Simulation summary

| Compound | Space group | Case | Method | Remark | Result | measured |
|---|---|---|---|---|---|---|
| Zr6RhAl2 | P-62m | neutral H interstitial, 27-atom cell, from the pure elements | vdW-DF | doubtful: it includes the strain energy of another functional's geometry | defect formation enthalpy ΔH_f -0.60 eV | - |
| Zn4S3Te | R3m | (11-20) surface, 7.8 Å film | hybrid DFT (HSE06) | - | mean nearest-neighbor separation 2.331 Å; slab thickness between the outermost nuclei 7.136 Å; minimum interatomic distance 2.270 Å | - |
| CuHfPt2 | - | (100) slab, about 8 Å thick ({110} on the underlying tetragonal axes) | optB88-vdW | - | N(E) within ~0.2 eV of E_F 0.848 states/eV per atom | - |
| Au9Mg2(001) surface | C2/m | 18.7 Å film | DFT (PBEsol) | - | E_vac − E_F 4.94 eV | - |
| orthorhombic Cu2GeSe3 | - | Mo dopant on a Cu site, 25% Mo | DFT (r2SCAN) | - | N(E) within ~0.4 eV of E_F 0.307 states/eV per atom | - |
| Ca3Mg4La | P4/mmm | (110) surface, 5.5 Å film | DFT (r2SCAN) | - | surface energy 0.65 J m⁻² | - |
| BaO3W | Pm-3m | - | DFT (r2SCAN) | - | N(E) within ~0.4 eV of E_F 0.350 states/eV per atom | - |
| Mo2Pd6Pt | C2/m | - | DFT (r2SCAN) | - | lattice parameter a 11.73 Å; cell parameter along the b axis 3.936 Å; unit-cell edge length c 6.169 Å; D_calc 12.61 g/cm3; mean nearest-neighbor separation 2.696 Å; conventional unit cell angle β 108.6 degrees | - |
| GaTi3Zn2 | P4/mmm | - | v2-sregTM | - | calculated electronic band gap 0.00 eV | - |
| Bi3Pd8SbSr4 | Fmm2 | - | DFT (r2SCAN) | - | D_calc 8.298 g/cm3; mean nearest-neighbor separation 2.817 Å; lattice parameter a 9.525 Å; cell parameter along the b axis 14.35 Å; unit-cell edge length c 11.42 Å; average distance from Bi to its 6 nearest neighbors 2.821 Å | - |
| O4SiZn2 phase II | - | - | PBE0-1/3 | - | calculated largest energy gap near the Fermi level 6.382 eV; calculated gap between the highest occupied and lowest unoccupied levels 6.382 eV | O4SiZn2 (willemite, R-3): band gap 5.4 eV |
| Cu2Yb | P63/mmc | Pd dopant on a Cu site (site 1 of 2), 1 in 24 | SG4 | - | substitutional energy -1.20 eV | - |